When a sheet of TaS₂ (uniaxial strain of +2.4% in the sheet plane, transverse to the shortest primitive vector, no Poisson relaxation) is calculated with PBEsol, the DOS within ~0.2 eV of EF is 0.777 states/eV per atom, the E(ε) − E(0) is 6.553 meV per atom and the uniaxial stress as force per unit width (positive for tension) is 2.830 N/m. We ran r2SCAN on TaV5Rh2 (P-4m2) (+1% biaxial strain in the (001) plane) (remark: doubtful: the average over energy may be far from the value at the Fermi level itself, and can even change the other way) and found that its DOS within ~0.2 eV of EF is 0.706 states/eV per atom. When ordered IrGe₀.₄Si₀.₆ (No. 10) (P = 4.5 GPa) is calculated with PBEsol, the DOS within ~0.2 eV of EF is 0.357 states/eV per atom. We ran MVS on Mg₂Sc₂Li (No. 139) (remark: doubtful: the average over energy may be far from the value at the Fermi level itself, and can even change the other way) and found that its DOS within ~0.2 eV of EF is 0.717 states/eV per atom. When TaMoC₂ (No. 187) (+2.25% shear deformation between [0001] and [112̄0]) is calculated with PBEsol, the DOS within ~0.2 eV of EF is 0.512 states/eV per atom, the Fermi-surface average of vF is 3.716 10⁵ m/s, the E(ε) − E(0) is 2.989 meV per atom and the stress in shear is 3.943 GPa. We ran r2SCAN+rVV10 on Pt₇AlGe₂ (No. 139) and found that its DOS within ~0.2 eV of EF is 0.417 states/eV per atom. We ran HSE12 on PtP (No. 166) (-4.5% biaxial strain parallel to (0001)) and found that its DOS within ~0.2 eV of EF is 0.361 states/eV per atom and its Fermi-surface average of vF is 8.606 10⁵ m/s. We ran AM05+SOC on Pt₄NiHg (No. 123) and found that its DOS within ~0.2 eV of EF is 1.090 states/eV per atom, its maximum local spin moment is 0.596 Bohr magnetons and its maximum absolute site-resolved orbital moment m_orb is 0.053 Bohr magnetons.